DFT results

Task: estimate the HSE06 ΔSCF on r2SCAN geometries result for interstitial H in zinc-blende CdTe [F-43m] (charge -1, atom: Cd with 1 H at 1.95 Å, 4 Te at 2.84 to 3.33 Å and 1 Cd at 3.35 Å, 2.0 Å from the defect) (remark: such values missed their lab check, which had only other elements).
Answer: ΔE_B(Cd 3d) relative to the perfect crystal -0.63 eV

Q: What does r2SCAN ΔSCF give for Cd on Ga's site next to interstitial Li in wurtzite GaN [P63mc] (charge 0, atom: Cd with 4 N at 2.13 to 2.25 Å and 1 Li at 2.40 Å, part of the defect) (remark: such values missed their lab check, which had only other elements)?
A: The Cd 3d binding energy minus that of cadmium substituting for gallium in charge state -1 is 0.72 eV, the initial-state component of the Cd 3d XPS chemical shift, referenced to cadmium substituting for gallium in the -1 charge state is 0.76 eV and the final-state component of the Cd 3d CLS (vs. Cd_Ga with q = -1) is -0.04 eV.